Simulation summary

Within SevenNet-0 (machine-learned potential), Nb2Mn3Al [P63/mmc] is found to have a bulk modulus of 183 GPa.

Cu4ScYZr6 [I4mm, #107] was studied in PET-OMat-S (machine-learned potential), where its bulk modulus equals 89 GPa.

Within PET-OMat-S (machine-learned potential), CoNb4Ta4 [I4/mmm, #139] is found to have a bulk modulus of 184 GPa.

O7SSn4 [R3, #146] was studied in SevenNet-0 (machine-learned potential), where its bulk modulus equals 150 GPa.

Within r2SCAN, Co3RhSc2Sn2 [Fmmm, #69] is found to have a bulk modulus of 138 GPa.

Al3Ga4P7 [I-4m2, #119] was studied in PBEsol, where its bulk modulus equals 86 GPa.

Within PET-OMAD-S (machine-learned potential), Ga2PtY2 [C2/m, #12] is found to have a bulk modulus of 86 GPa.

Co2Al3 [R-3m] was studied in EAM (force field) (remark: doubtful: it relaxed to a cell whose proportions differ from the given one's by over 8%), where its bulk modulus equals 92 GPa.